| Crystal | Space group | Case | Theory | Remark | Result | observed |
|---|---|---|---|---|---|---|
| NpN | Fm-3m | - | r²SCAN | - | saturation magnetization 1.40 T; spin polarization at E_F 57 % | saturation moment per atom = 0.7 μB (NaCl type) |
| CaCo2SiP | #107 | - | r²SCAN | - | color coordinate a* 2 | - |
| Sr6IrPd | #12 | 193Ir Mössbauer resonance | r²SCAN+rVV10 | - | quadrupole splitting ΔE_Q of Ir 0.27 mm/s; main component V_zz of the EFG tensor at Ir 1.59 ×10²¹ V/m²; EFG asymmetry parameter η at the Ir site 0.72 | - |
| 2D heterostructure Sb2Te3/BiBrTe | - | - | r²SCAN+rVV10 | - | potential step due to the interface dipole 0.005 eV | - |
| La6AsO12 | #148 | - | HSE | - | largest absolute integrated magnetization in any O atomic sphere 0.23 Bohr magnetons | - |
| hexagonal Mg3BN3 | - | oxygen dopant on a nitrogen site, 2c site (1/3, 2/3, 0.25), most favorable growth conditions for the defect | r²SCAN with HSE06 band edges | - | formation energy at the VBM for charge state 0 0.82 eV | - |
| Y3Mg3PdGa2 | #189 | neutral missing yttrium atom, in the yttrium-rich limit | r²SCAN | ends as Mg on Y's site beside a vacancy of Mg | energy of formation 3.2 eV | - |
| ordered Ge0.25Si0.75 | #115 | hydrogen interstitial | HSE | - | (1+/1−) transition level above the valence band 0.57 eV; (1+/1−) transition level below the conduction band 0.36 eV | - |
| PdGeSeS2 | C2/m | Gd on Pd's site, in the growth that favours it most | r²SCAN+rVV10 with HSE06 band edges | - | formation energy at the VBM for charge state +1 0.53 eV; formation energy at the VBM for charge state 0 2.17 eV; formation energy at the VBM for charge state -1 4.08 eV | - |
| Cu2MgSiTe4 | #121 | - | GW (G₀W₀@r²SCAN) | - | calculated E_gap 1.7 eV | - |
| AuS2Cl2 | #2 | 197Au Mössbauer resonance | r²SCAN+rVV10 | - | quadrupole splitting ΔE_Q of Au -1.44 mm/s; main component V_zz of the EFG tensor at Au -12.6 ×10²¹ V/m²; EFG asymmetry parameter η at the Au site 0.68 | - |
| Na3ZrV2S6 | #12 | - | r²SCAN shifted to the HSE06 gap | - | refractive index n at 29° from [100] (λ = 589 nm) 2.38; refractive index at 589 nm for light polarized nearly perpendicular to the ab plane 2.48; n(589 nm) at 30° from the b axis 3.03 | - |
| Mg3IrPd2Sn3 | #189 | - | r²SCAN | - | main component V_zz of the EFG tensor at Ir 15.6 ×10²¹ V/m²; EFG asymmetry parameter η at the Ir site 0.00 | - |
| Zn4In2O7 | #194 | holes in the valence band | r²SCAN with spin–orbit coupling | The undoped crystal's own electrons and holes change the coefficient by 10 μV/K or more up to 10¹⁸ per cm³ at 900 K, and the second set's often at heavier doping and lower temperature too. Those values hang on the gap, and on giving electrons and holes the same relaxation time. r2SCAN usually makes a gap too narrow | maximum PF/τ at room temperature 11 ×10¹⁰ W/(m K² s); maximum PF/τ at 600 K 23 ×10¹⁰ W/(m K² s); maximum PF/τ at 900 K 31 ×10¹⁰ W/(m K² s) | - |
| Nb3MoMn2 | #123 | - | r²SCAN with spin–orbit coupling | - | MAE per unit volume -0.16 MJ/m³; magnetocrystalline energy -0.046 meV per magnetic atom | - |
| monoclinic AlNbO4 | #12 | - | r²SCAN with HSE06 band edges | only lower bounds | p-type pinning energy E_pin(p) − E_VBM 2.00 eV; n-type doping limit below the CBM -0.05 eV | - |